First-principles data

Crystal, Symmetry, System, Functional, Remark, Substitutional energy [eV]
ordered Cd0.5Hg0.25Zn0.25S, No. 6, "mercury-site copper, site fraction 1/4", PBEsol, -, 0.46
Ca2AgAl7, P-4m2, "Cd substituting for Ag, 1 in 4", HSE06, -, 0.22
RhCoAl2, Fm-3m, "Ru substituting for Co, 1 in 8", r²SCAN+rVV10, doubtful, -0.82
NaKS, No. 62, "sulfur-site iodine, site fraction 1/8", HSE06, -, 1.97
AgRh4La2As3, No. 21, "rhodium-site platinum (site 2 of 3), site fraction 1/12", r²SCAN+SOC, doubtful: it includes the strain energy of another functional's geometry, 0.46
SnSb3, R-3m, "Pb substituting for Sb, 1 in 24", PBEsol, -, 0.26
Ga4NP2As, No. 8, "phosphorus-site tellurium (site 2 of 2), site fraction 1/8", PBEsol, -, 1.02
D022 NbPd3, I4/mmm, "Pb substituting for Nb, 1 in 9", SevenNet-0 (machine-learned potential), -, 0.77
Ta2Te3, -, "tellurium-site sulfur (site 1 of 3) in a sheet, site fraction 1/18", r2SCAN, -, -1.06
2H-tantalum disulphide, -, "tantalum-site zirconium, site fraction 1/8", LDA, doubtful: it includes the strain energy of another functional's geometry, -0.46
MnCo2Ge, Fm-3m, "In substituting for Mn, 1 in 8", PET-OMat-S (machine-learned potential), -, 1.80
ordered In0.125Ga0.875P, No. 38, "phosphorus-site arsenic (site 3 of 4), site fraction 1/16", r²SCAN+D4, -, 0.17
Rb2SrCdAs2, P-4m2, "In substituting for Cd, 1 in 4", HSE06, doubtful: it includes the strain energy of another functional's geometry, 0.50
A15 niobium-three-tin, No. 223, "tin-site silver, site fraction 1/8", SCAN+rVV10, doubtful: it includes the strain energy of another functional's geometry, 2.08
NiRhCa2Ge2, No. 115, "rhodium-site iron, site fraction 1/4", r²SCAN+rVV10, doubtful: it includes the strain energy of another functional's geometry, 0.89
gadolinium titanate, No. 227, "gadolinium-site lanthanum, site fraction 1/8", SevenNet-0 (machine-learned potential), -, -0.09
defect chalcopyrite CdAl2Se4, I-4, "Mg substituting for Al (site 1 of 2), 1 in 10", r2SCAN, -, 1.10
calcium metagermanate wollastonite, No. 2, "germanium-site gold (site 2 of 3), site fraction 1/6", MACE-MPA-0 (machine-learned potential), -, 6.90
PtRh2Zr5, No. 69, "rhodium-site gold, site fraction 1/8", r²SCAN+rVV10, doubtful: it includes the strain energy of another functional's geometry, 0.57
VTi2WC4, No. 2, "tungsten-site molybdenum, site fraction 1/4", PET-OMat-S (machine-learned potential), -, -0.04
AlPd9Ti2, No. 123, "aluminum-site gallium, site fraction 1/4", r2SCAN, -, 0.56
WNi9Sn2, P4/mmm, "Cd substituting for Sn, 1 in 8", PBEsol, -, 0.57
Mn2Pd5Cu, I4/mmm, "Co substituting for Cu, 1 in 4", PET-OMat-S (machine-learned potential), -, 0.70
AlGa5As4Sb2, No. 156, "antimony-site tellurium (next to 4 Ga), site fraction 1/8", r2SCAN, doubtful, 0.20
Rh3La7, No. 186, "rhodium-site cobalt, site fraction 1/12", PBEsol, -, 1.30
D022 TaAl3, I4/mmm, "W substituting for Ta, 1 in 9", MACE-MPA-0 (machine-learned potential), -, 0.60
AlB3P3As, No. 6, "arsenic-site silicon, site fraction 1/8", PBEsol, -, 0.49
TlAgGeF6, No. 216, "germanium-site boron, site fraction 1/4", PBEsol, -, 3.26
Pt2Sc, No. 70, "platinum-site zinc (next to 6 Pt and 6 Sc), site fraction 1/16", r2SCAN, -, 0.94
4Hc-tantalum(IV) selenide, -, "selenium-site tellurium (site 2 of 4), site fraction 1/24", rVV10, -, 0.79
B2 InPd, -, "indium-site niobium, site fraction 1/16", HSE06, -, 1.67
TaTi2Ge, No. 123, "germanium-site indium, site fraction 1/8", HSE06, -, 1.40